Calculated properties

Compound, Symmetry, Method, Result
orthorhombic BaSn2O3, #29, r2SCAN+rVV10, mh* (∥ a) 0.57 mₑ; hole mass parallel to the c-axis 1.4 mₑ; mh* along b 4.6 mₑ
tetragonal Rb2Cd2BiAs, #99, r2SCAN+rVV10, valence-band hole effective mass within the ab plane 0.23 mₑ; hole mass parallel to the c-axis 7.1 mₑ